DFT results

With PBEsol+DMFT at 600 K with a fixed double counting, paramagnetic, we obtain for Hf2Mn3Co (P63/mmc) (double counting: fixed, bands: pbesol, kelvin: 600) a charge gap of the paramagnetic DMFT solution of 0.0 eV, a mass renormalisation factor within DMFT of 3.04, a Sommerfeld coefficient γ per formula unit from DMFT of 76.1 mJ/(mol K²), a DMFT local moment m_loc on long timescales of 1.78 μ_B and an instantaneous local moment (DFT+DMFT) of 2.65 μ_B.
With hybrid DFT (HSE06), we obtain for TaVO3F4 (Cc) a calculated band-gap energy of 4.7 eV.
Calculations on Cr3ReO8 (P-3m1) with DFT (r2SCAN) yield a ρ_calc of 6.49 g/cm^3, a signed distance to the hull of all other phases (positive above) of 89 meV per atom and an E_coh of 5.46 eV atom⁻¹.
With r2SCAN+rVV10, we obtain for CaAuBi (F-43m) a bulk modulus of 61 GPa.